Simulation summary

We ran optB88-vdW//r2SCAN+rVV10 on the reaction O-[C5H13O2Si]* + HfCl4 → O-HfCl3* + [C5H13O2Si]Cl* at a full inhibitor layer of trimethoxy(propyl)silane (bound by Si(nPr)(OMe)3 + H* → SiC5H13O2* + CH4O; 2.0 per nm²), less one molecule per cell, on a-TiO2 with an OH site density of 4.1 sites/nm² (1.46 nm² periodic slab model) (remark: not checked against measurements; one patch of a glass that a learned potential made; other bonds change too) and found that its reaction energy from the separated reactants to the adsorbed products is -0.67 eV.
We ran RPBE//rev-vdW-DF2 on CHNH* → CH* + NH* on Si-terminated IrSi(011) (lattice parameters b < a < c) (remark: not checked against measurements) and found that its ΔrE for separately adsorbed species is 1.61 eV.
When the reaction N-H* + AlEt3 → N-AlEt2* + C2H6 (AlEt3 = triethylaluminium) on amorphous Si3N4 with 4.3 NH2 and 4.3 NH per nm² (1.16 nm² cell) is calculated with HSE06-D3(BJ)//r2SCAN+rVV10 (remark: not checked against measurements; its edge-sharing tetrahedra may be unusually reactive; one patch of a glass that a learned potential made; the slab has a lower form), the reaction energy from the separated reactants to the adsorbed products is -2.04 eV, the overall reaction energy, separated reactants to separated products is -1.78 eV, the annealed-surface reaction energy, separated reactants to separated products is -2.49 eV and the gaseous product desorption energy is 0.26 eV.
We ran r2SCAN+rVV10 on the etch step *Mo + *I → MoI(g) (the Mo is an adatom, and takes I from the terrace) on Mo(110) with a terrace I coverage of 0.9 nm⁻² (in-plane supercell area: 1.12 nm2) (remark: not checked against measurements) and found that its energy change of the surface reaction up to the adsorbed products, without desorption is 0.15 eV.
When cyclo[C(CHC)CHCCHCHCH]* + O* → cyclo[C(CHC)CCCHCHCH]* + OH* on Ru(10-11) is calculated with r2SCAN+rVV10//rev-vdW-DF2 (remark: not checked against measurements), the ΔrE for separately adsorbed species is 0.35 eV.
When *SiFI → *SiI + *F on C54-TiSi2(111) (Si-terminated) is calculated with optB88-vdW//rev-vdW-DF2 (remark: not checked against measurements), the ΔrE for separately adsorbed species is 0.29 eV.
When SiCl2CH3(a) → SiClCH3(a) + Cl(a) on the Ir(111) facet is calculated with rev-vdW-DF2 (remark: not checked against measurements), the ΔrE for separately adsorbed species is -0.45 eV.
We ran HSE06-D3(BJ)//r2SCAN+rVV10 on the reaction O-H* + Hf(NMe2)4 → O-Hf(NMe2)3* + HNMe2 (Hf(NMe2)4 = tetrakis(dimethylamido)hafnium) at a full inhibitor layer of butylphosphonic acid (bound by BuPO3H2 + OH* → PC4H10O3* + H2O; 4.5 per nm²), less one molecule per cell, on hydroxylated m-ZrO2(-111) surface (4.5 bridging OH/nm²) (1.33 nm² periodic slab model) (remark: not checked against measurements; the reference layer relaxed to a lower form; the separated products may be too high) and found that its overall reaction energy, separated reactants to separated products is 0.66 eV.
When AlClF2* → AlF2* + Cl* on Al/Co-terminated CoAl(110) is calculated with rev-vdW-DF2 (remark: this method puts whole depositions too far uphill), the ΔrE for separately adsorbed species is -0.23 eV.
We ran HSE06-D3(BJ)//r2SCAN+rVV10 on the reaction [C4H6O2]H* + RuO4 → [C4H6O2]ORuO2(OH)* at a full inhibitor layer of butanoic acid (bound by nPrCOOH + OH* → C4H7O2* + H2O; 3.4 per nm²), less one molecule per cell, on a-SiO2 with an OH site density of 4.1 sites/nm² (1.45 nm² periodic slab model) (remark: not checked against measurements; one patch of a glass that a learned potential made; the slab has a lower form) and found that its reaction energy from the separated reactants to the adsorbed products is -1.73 eV.
We ran rev-vdW-DF2 on the reaction SiN(CH3)2* → N(CH3)2* + Si* on Si-terminated MnP-type RhSi(011) (axes b < a < c) (remark: not checked against measurements) and found that its ΔrE for separately adsorbed species is -0.07 eV.
We ran RPBE//rev-vdW-DF2 on SiH2Cl* → SiHCl* + H* on Co/Si-terminated CoSi2(110) (remark: not checked against measurements) and found that its ΔrE for separately adsorbed species is 0.03 eV.
We ran HSE06-D3(BJ)//r2SCAN+rVV10 on the reaction CH3* → CH2* + H* (decomposition of an adsorbed fragment; the group's H moves to a surface C atom that is bonded to its site) at the two atoms of one dimer (C-CH3 and bare C) on otherwise H-covered diamond(001)-2×1 (1.01 nm² simulation cell) (remark: not checked against measurements) and found that its energy change of the reaction is -0.25 eV.
When the reaction Rh(EtCp)(cod)* → Rh(cod)* + (EtCp)* on Rh(211) (cod: 1,5-cyclooctadiene) is calculated with r2SCAN+rVV10//rev-vdW-DF2 (remark: this method puts whole depositions too far uphill; the slab's lower magnetic state isn't used), the ΔrE for separately adsorbed species is -1.73 eV.
We ran r2SCAN+rVV10 on the reaction [C2H2O2]H* + RuO4 → [C2H2O2]ORuO2(OH)* at a full inhibitor layer of acetic acid (bound by AcOH → C2H3O2* + ½ H2; 6.7 per nm²) on clean Cu(111) surface (1.48 nm² periodic slab model) (remark: not checked against measurements) and found that its reaction energy from the separated reactants to the adsorbed products is -1.05 eV.
We ran RPBE//rev-vdW-DF2 on breakdown of CHCHO already adsorbed on cobalt (0001) into HCO* and CH* (remark: not checked against measurements) and found that its ΔrE for separately adsorbed species is 0.30 eV.
When the Langmuir–Hinshelwood reaction between Al(N(CH3)2)2* and RhCl(CO)2* yielding Al(N(CH3)2)2Cl* and Rh(CO)2* on the Al/Rh-terminated RhAl(110) slab is calculated with rev-vdW-DF2 (remark: this method puts whole depositions too far uphill), the ΔrE for separately adsorbed species is -0.91 eV.
We ran r2SCAN+rVV10 on the reaction [C4H10O3Si]H* + HfCp(NMe2)3 → [C4H10O3Si]Hf(C5H5)(NMe2)2* + HNMe2 (HfCp(NMe2)3 = (cyclopentadienyl)tris(dimethylamido)hafnium) at a full inhibitor layer of butyltrihydroxysilane (bound by Si(nBu)(OH)3 + OH* → SiC4H11O3* + H2O; 4.2 per nm²), less one molecule per cell, on a-HfO2 with an OH site density of 6.7 sites/nm² (1.19 nm² periodic slab model) (remark: not checked against measurements; one patch of a glass that a learned potential made; the reference layer relaxed to a lower form; the separated products may be too high) and found that its overall reaction energy, separated reactants to separated products is -1.34 eV.
When the dissociation of adsorbed MoO2N into adsorbed MoO2 and N on Mo/N-terminated β-Mo2N(001) is calculated with r2SCAN+rVV10//rev-vdW-DF2 (remark: this method puts whole depositions too far uphill), the ΔrE for separately adsorbed species is -0.39 eV.
When CHNH2* → CHNH* + H* on the Si-terminated Mo3Si(110) surface is calculated with RPBE//rev-vdW-DF2 (remark: not checked against measurements), the ΔrE for separately adsorbed species is 0.49 eV.
When the ligand transfer F* + Al(CH3)3 → CH3* + AlF(CH3)2, which hands CH3 to a top Ca atom (originally bonded to 7 F) on (111) surface of CaF2 (in-plane supercell area: 1.52 nm2) is calculated with r2SCAN+rVV10 (remark: not checked against measurements; the ligand ends on another atom), the overall reaction energy, separated reactants to separated products is 1.08 eV.
When the reaction Al(C2H5)2(dmap)* → Al(C2H5)2* + dmap* on Al/Ni-terminated NiAl(110) (dmap: 1-dimethylamino-2-propoxide) is calculated with r2SCAN+rVV10//rev-vdW-DF2 (remark: this method puts whole depositions too far uphill), the ΔrE for separately adsorbed species is 0.46 eV.
When the reaction CH3C(CH)NC* → CH3C(C)NC* + H* on Ni(111) is calculated with RPBE//rev-vdW-DF2 (remark: not checked against measurements), the ΔrE for separately adsorbed species is -0.22 eV.
We ran rev-vdW-DF2//r2SCAN+rVV10 on the reaction Si-H* + B2H6 → Si-B2H5* + H2 on Si(110), with one H on each top Si atom (1.25 nm² cell) (remark: not checked against measurements; the gaseous product is hardly bound there) and found that its reaction energy from the separated reactants to the adsorbed products is 1.05 eV.
When the etch step (*Ge)GeF3 + HF(g) + H2O(g) → *GeH + GeF4(g) + H2O(g) (HF breaking the last Ge-Ge back bond, with H2O as the proton's relay; once the site has reacted with 2 HF) on (2×1) Ge(100) with one hydrogen atom chemisorbed on each atom of the surface dimers (lateral cell size: 1.28 nm²) is calculated with r2SCAN+rVV10 (remark: not checked against measurements; may include the relief of strain in an etched pit), the overall reaction energy (isolated reactants to isolated products) is 0.47 eV, the relative energy of the adsorbed product state (separated reactants = 0) is -0.03 eV and the ΔE_des for removal of both gas-phase products is 0.50 eV.
When the reaction HCHO* → HCO* + H* on Al-terminated Al3Ti(110) is calculated with RPBE//rev-vdW-DF2 (remark: not checked against measurements), the ΔrE for separately adsorbed species is 0.54 eV.
When the reaction SiH2(g) → SiH2* (addition to dangling bonds; one Si atom bonds to the bare site) at a bare Si atom on 4H-SiC(0001) that is otherwise covered with H (H on an adjacent Si, 0.98 nm² surface cell) is calculated with ωB97M-V//r2SCAN+rVV10 (remark: not checked against measurements; a structure isn't fully relaxed), the reaction energy with the separated reactants as the zero of energy, to the product is -2.59 eV.
We ran optB88-vdW//rev-vdW-DF2 on COOH* → CO2* + H* on the Si-terminated NbSi2(10-12) surface (remark: not checked against measurements; the surface itself rearranges) and found that its ΔrE for separately adsorbed species is -0.36 eV.
We ran RPBE//rev-vdW-DF2 on HCO* → CO* + H* on the Si-terminated tetragonal MoSi2(112) surface (remark: not checked against measurements) and found that its ΔrE for separately adsorbed species is -0.02 eV.
We ran optB88-vdW//r2SCAN+rVV10 on the reaction C3H7Si* → C3H7* + Si* at a full inhibitor layer of trichloro(propyl)silane (bound by Si(nPr)Cl3 → SiC3H7* + 3 Cl*; 1.3 per nm²) on bare W(110) (1.48 nm² cell) (remark: r2SCAN+rVV10 missed its lab check on layers' densities and losses; the products may lie far above their lowest places) and found that its reaction energy excluding product desorption is 1.30 eV.
We ran r2SCAN+rVV10//rev-vdW-DF2 on H loss from cyclic CH2CH2CH2CH2CH2CH* to cyclic CH2CH2CH2CH2CHCH* and adsorbed H on Al-terminated RuAl(100) (remark: not checked against measurements) and found that its ΔrE for separately adsorbed species is 0.80 eV.
When the reaction N-H* + SiH3Me → N-SiH2Me* + H2 (SiH3Me = methylsilane) on amorphous Si2N2O surface terminated with 1.7 NH2, 3.4 OH and 3.4 NH groups per nm² (1.18 nm² periodic slab model) is calculated with r2SCAN+rVV10 (remark: not checked against measurements; its edge-sharing tetrahedra may be unusually reactive; one patch of a glass that a learned potential made; the slab has a lower form), the reaction energy from the separated reactants to the adsorbed products is -0.60 eV, the overall reaction energy, separated reactants to separated products is -0.56 eV and the gaseous product desorption energy is 0.04 eV.